Simulation summary

Task: estimate the transition-state theory on optB88-vdW//r2SCAN+rVV10 result for pentakis(dimethylamido)tantalum adsorbed on methylated a-SiO₂ (SiOCH model) with 2.8 Si-CH₃ and 1.4 OH per nm² (1.45 nm² of surface per supercell) (remark: not checked against measurements; one patch of a glass that a learned potential made; the slab may have a lower form).
Answer: Arrhenius activation energy E_a,des for desorption of the intact molecule, T = 250 °C 1.10 eV, base-10 logarithm of the rate constant for desorption of the intact molecule in s⁻¹ at 150 °C 6.5, base-10 logarithm of the rate constant for desorption of the intact molecule in s⁻¹ at 250 °C 9.0, base-10 logarithm of the rate constant for desorption of the intact molecule in s⁻¹ at 350 °C 10.7 and base-10 logarithm of the rate constant for desorption of the intact molecule in s⁻¹ at 450 °C 11.9

Q: What does transition-state theory on optB88-vdW//r2SCAN+rVV10 give for bis(ethylbenzene)molybdenum adsorbed on a full inhibitor layer of acetylacetone (enol) (bound by Hacac + OH* → C5H7O2* + H2O; 3.6 per nm²) on amorphous Al2O3 with 7.2 OH per nm² (1.11 nm² cell) (remark: not checked against measurements; crowded by its periodic images; one patch of a glass that a learned potential made; the slab has a lower form; with estimated vibrations)?
A: The Arrhenius activation energy E_a,des for desorption of the intact molecule, T = 250 °C is 1.03 eV, the base-10 logarithm of the rate constant for desorption of the intact molecule in s⁻¹ at 150 °C is 6.2, the base-10 logarithm of the rate constant for desorption of the intact molecule in s⁻¹ at 250 °C is 8.5 and the base-10 logarithm of the rate constant for desorption of the intact molecule in s⁻¹ at 350 °C is 10.1.

Task: estimate the transition-state theory on HSE06-D3(BJ)//r2SCAN+rVV10 result for H2 adsorbed on a full inhibitor layer of benzotriazole (bound by benzotriazole + NH2* → C6H4N3* + NH3; 3.4 per nm²) on amorphous Si3N4 with 4.3 NH2 and 4.3 NH per nm² (1.16 nm² cell) (remark: r2SCAN+rVV10 missed its lab check on layers' densities and losses; one patch of a glass that a learned potential made; the slab has a lower form).
Answer: Arrhenius activation energy E_a,des for desorption of the intact molecule, T = 250 °C 0.05 eV, base-10 logarithm of the rate constant for desorption of the intact molecule in s⁻¹ at 150 °C 12.3, base-10 logarithm of the rate constant for desorption of the intact molecule in s⁻¹ at 250 °C 12.4, base-10 logarithm of the rate constant for desorption of the intact molecule in s⁻¹ at 350 °C 12.5 and base-10 logarithm of the rate constant for desorption of the intact molecule in s⁻¹ at 450 °C 12.5

Task: estimate the transition-state theory on rev-vdW-DF2//r2SCAN+rVV10 result for (cyclopentadienyl)tris(dimethylamido)hafnium adsorbed on a full inhibitor layer of ethanol (bound by EtOH + OH* → C2H5O* + H2O; 5.9 per nm²), less one molecule per cell, on a-HfO₂ (6.7 OH/nm²) (1.19 nm² of surface per supercell) (remark: not checked against measurements; one patch of a glass that a learned potential made; with estimated vibrations).
Answer: Arrhenius activation energy E_a,des for desorption of the intact molecule, T = 250 °C 0.67 eV, base-10 logarithm of the rate constant for desorption of the intact molecule in s⁻¹ at 150 °C 11.1 and base-10 logarithm of the rate constant for desorption of the intact molecule in s⁻¹ at 250 °C 12.6

Task: estimate the transition-state theory on optB88-vdW//r2SCAN+rVV10 result for tetrakis(dimethylamido)hafnium adsorbed on a full inhibitor layer of bis(dimethylamino)dimethylsilane (bound by SiMe2(NMe2)2 → SiC6H17N2* + ½ H2; 0.7 per nm²) on clean Co(0001) (1.47 nm² of surface per supercell) (remark: not checked against measurements; the inhibitors move aside, over an unknown barrier; with estimated vibrations).
Answer: Arrhenius activation energy E_a,des for desorption of the intact molecule, T = 250 °C 1.80 eV, base-10 logarithm of the rate constant for desorption of the intact molecule in s⁻¹ at 150 °C 0.8, base-10 logarithm of the rate constant for desorption of the intact molecule in s⁻¹ at 250 °C 4.9 and base-10 logarithm of the rate constant for desorption of the intact molecule in s⁻¹ at 350 °C 7.7

Task: estimate the transition-state theory on r2SCAN+rVV10 result for MoCl5 adsorbed on a full inhibitor layer of 3-hexyne (bound by hexyne → C6H9* + ½ H2; 3.2 per nm²) on clean Ru(0001) (1.57 nm² of surface per supercell) (remark: not checked against measurements; each molecule is taken to wait as the bound ion; the adsorbed precursor is ionized, so this holds only at about one per cell; with estimated vibrations).
Answer: Arrhenius activation energy E_a,des for desorption of the intact molecule, T = 400 °C 1.52 eV, base-10 logarithm of the Arrhenius A factor for non-dissociative desorption in s⁻¹ at 400 °C 16.8, base-10 logarithm of the rate constant for desorption of the intact molecule in s⁻¹ at 250 °C 2.2, base-10 logarithm of the rate constant for desorption of the intact molecule in s⁻¹ at 400 °C 5.5 and base-10 logarithm of the rate constant for desorption of the intact molecule in s⁻¹ at 550 °C 7.5

Q: What does transition-state theory on r2SCAN+rVV10 give for (cyclopentadienyl)tris(dimethylamido)hafnium adsorbed on a full inhibitor layer of thiophene (bound by thiophene → C4H4S*; 2.7 per nm²) on bare W(110) (1.48 nm² cell) (remark: not checked against measurements; with estimated vibrations)?
A: The Arrhenius activation energy E_a,des for desorption of the intact molecule, T = 250 °C is 0.92 eV, the base-10 logarithm of the Arrhenius A factor for non-dissociative desorption in s⁻¹ at 250 °C is 19.1, the base-10 logarithm of the rate constant for desorption of the intact molecule in s⁻¹ at 150 °C is 8.1, the base-10 logarithm of the rate constant for desorption of the intact molecule in s⁻¹ at 250 °C is 10.3 and the base-10 logarithm of the rate constant for desorption of the intact molecule in s⁻¹ at 350 °C is 11.7.

Task: estimate the transition-state theory on rev-vdW-DF2//r2SCAN+rVV10 result for imidazole adsorbed on clean Cu(111) (0.88 nm² of surface per supercell) (remark: this method missed its lab check on desorption).
Answer: Arrhenius activation energy E_a,des for desorption of the intact molecule, T = 250 °C 0.71 eV, base-10 logarithm of the rate constant for desorption of the intact molecule in s⁻¹ at 150 °C 8.1, base-10 logarithm of the rate constant for desorption of the intact molecule in s⁻¹ at 250 °C 9.7, base-10 logarithm of the rate constant for desorption of the intact molecule in s⁻¹ at 350 °C 10.8 and base-10 logarithm of the rate constant for desorption of the intact molecule in s⁻¹ at 450 °C 11.5

Q: What does transition-state theory on r2SCAN+rVV10 give for HfCl4 adsorbed on a full inhibitor layer of butanethiol (bound by BuSH + OH* → C4H9S* + H2O; 3.0 per nm²), less one molecule per cell, on hydroxylated monoclinic ZrO2(-111), with 4.5 bridging OH per nm² (1.33 nm² cell) (remark: not checked against measurements; with estimated vibrations)?
A: The Arrhenius activation energy E_a,des for desorption of the intact molecule, T = 250 °C is 2.66 eV, the base-10 logarithm of the Arrhenius A factor for non-dissociative desorption in s⁻¹ at 250 °C is 17.3, the base-10 logarithm of the rate constant for desorption of the intact molecule in s⁻¹ at 150 °C is -14.4, the base-10 logarithm of the rate constant for desorption of the intact molecule in s⁻¹ at 250 °C is -8.3 and the base-10 logarithm of the rate constant for desorption of the intact molecule in s⁻¹ at 350 °C is -4.2.

Q: What does transition-state theory on ωB97M-V//r2SCAN+rVV10 give for tetraisopropoxohafnium adsorbed on a-TiO₂ (4.1 OH/nm²) (1.46 nm² of surface per supercell) (remark: not checked against measurements; one patch of a glass that a learned potential made)?
A: The Arrhenius activation energy E_a,des for desorption of the intact molecule, T = 250 °C is 2.97 eV, the base-10 logarithm of the rate constant for desorption of the intact molecule in s⁻¹ at 150 °C is -11.9, the base-10 logarithm of the rate constant for desorption of the intact molecule in s⁻¹ at 250 °C is -5.1, the base-10 logarithm of the rate constant for desorption of the intact molecule in s⁻¹ at 350 °C is -0.5 and the base-10 logarithm of the rate constant for desorption of the intact molecule in s⁻¹ at 450 °C is 2.7.

Task: estimate the transition-state theory on r2SCAN+rVV10 result for bis(dimethylamino)dimethylsilane adsorbed on clean TiN(100) (1.16 nm² of surface per supercell) (remark: not checked against measurements).
Answer: Arrhenius activation energy E_a,des for desorption of the intact molecule, T = 250 °C 1.31 eV, base-10 logarithm of the Arrhenius A factor for non-dissociative desorption in s⁻¹ at 250 °C 20.5, base-10 logarithm of the rate constant for desorption of the intact molecule in s⁻¹ at 150 °C 4.8, base-10 logarithm of the rate constant for desorption of the intact molecule in s⁻¹ at 250 °C 7.8, base-10 logarithm of the rate constant for desorption of the intact molecule in s⁻¹ at 350 °C 9.8 and base-10 logarithm of the rate constant for desorption of the intact molecule in s⁻¹ at 450 °C 11.3

Q: What does transition-state theory on r2SCAN+rVV10 give for HfCl4 adsorbed on Si(100)-(2×1), with one OH and one H on each dimer, and every OH on the same side of the row (1.18 nm² cell) (remark: not checked against measurements)?
A: The Arrhenius activation energy E_a,des for desorption of the intact molecule, T = 250 °C is 1.14 eV, the base-10 logarithm of the Arrhenius A factor for non-dissociative desorption in s⁻¹ at 250 °C is 17.6, the base-10 logarithm of the rate constant for desorption of the intact molecule in s⁻¹ at 150 °C is 4.0, the base-10 logarithm of the rate constant for desorption of the intact molecule in s⁻¹ at 250 °C is 6.6, the base-10 logarithm of the rate constant for desorption of the intact molecule in s⁻¹ at 350 °C is 8.3 and the base-10 logarithm of the rate constant for desorption of the intact molecule in s⁻¹ at 450 °C is 9.6.

Q: What does transition-state theory on rev-vdW-DF2//r2SCAN+rVV10 give for MoCl5 adsorbed on a full inhibitor layer of pentanenitrile (bound by BuCN → C5H8N* + ½ H2; 2.6 per nm²), less one molecule per cell, on clean Mo(110) (1.54 nm² of surface per supercell) (remark: not checked against measurements; with estimated vibrations)?
A: The Arrhenius activation energy E_a,des for desorption of the intact molecule, T = 400 °C is 5.40 eV, the base-10 logarithm of the rate constant for desorption of the intact molecule in s⁻¹ at 250 °C is -34.0, the base-10 logarithm of the rate constant for desorption of the intact molecule in s⁻¹ at 400 °C is -22.4 and the base-10 logarithm of the rate constant for desorption of the intact molecule in s⁻¹ at 550 °C is -15.1.